Simulation summary

Ge(111), with one H on each top Ge atom, etch step (*Ge)SiH3 + HCl(g) → *GeH + SiH3Cl(g) (HCl breaking the last Si-Ge back bond), 1.25 nm² cell | HSE06-D3(BJ)//r2SCAN+rVV10 with a ωB97M-V cluster correction (remark: not checked against measurements) | reactant adsorption energy (negative if bound) -0.18 eV | net energy change from isolated reactants to isolated products -0.44 eV | reaction energy from separated reactants to adsorbed products -0.71 eV | desorption energy of the gas-phase product 0.27 eV
α-cristobalite SiO2(101) with 4.9 single silanols per nm², reaction Zn-O-H* + SiH(NMe2)3 → Zn-O-SiH(NMe2)2* + HNMe2 (next cycle's ligand exchange; following O-H* + ZnMe2 → O-ZnMe* + CH4 and then O-ZnMe* + H2O → O-Zn(OH)* + CH4; the grafted Zn is bonded to one O and one OH of the surface), 1.63 nm² cell | r2SCAN+rVV10 (remark: not checked against measurements; includes a rearrangement of the surface; other bonds change too; the reference surface relaxed to a lower form) | reactant adsorption energy (negative if bound) -1.07 eV